Compound; Symmetry; Method; Result
BaZrWO6; P-31c; r²SCAN with spin–orbit coupling; "spin splitting of the valence band 0.00 meV; valence-band spin-splitting coefficient α 0.00 eV Å; CB spin splitting 0.00 meV; CB spin-splitting coefficient α 0.00 eV Å"
YB5O9; P21/c; r²SCAN; stiffness matrix element C46 23.9 GPa
Ag2Cr2TiS6; P-31m; r²SCAN; maximum local spin magnetic moment μ_spin within a sphere 2.75 μ_B
alpha-PbO2-type ZnF2; -; r²SCAN; "conduction-band density-of-states effective mass 0.45 mₑ; effective density of states in the conduction band at 300 K 7.5e+18 cm⁻³; energy separation to the next conduction band 4.62 eV; effective mass of holes 4.7 mₑ; hole density-of-states effective mass 13 mₑ; effective DOS Nv (T = 300 K) 1.2e+21 cm⁻³"
V6MoAl; Amm2; r²SCAN; "EFG Vzz (Mo) -3.87 ×10²¹ V/m²; asymmetry parameter of the electric field gradient at Mo 0.66; Mo quadrupolar coupling constant CQ (absolute value) 2.06 MHz; highest Mo NQR frequency 0.576 MHz; EFG Vzz (Al) -0.68 ×10²¹ V/m²; asymmetry parameter of the electric field gradient at Al 0.40"
La6GeSe2S3; C2/m; r²SCAN+rVV10; "σ_abs/V for a small spherical nanoparticle in water at λ = 400–700 nm 23 μm²/μm³; σ_abs/V for a small spherical nanoparticle in water at λ = 700–1350 nm 19 μm²/μm³"
TlAs4O6Br; P6/mmm; r²SCAN+rVV10; "⟨V_Bader⟩(Tl) 28.9 Å³; ⟨V_Bader⟩(As) 15.6 Å³; ⟨V_Bader⟩(O) 14.6 Å³; ⟨V_Bader⟩(Br) 35.6 Å³"
Y2Fe3Ir2B4; Fmmm; r²SCAN; maximum local spin magnetic moment μ_spin within a sphere 2.28 μ_B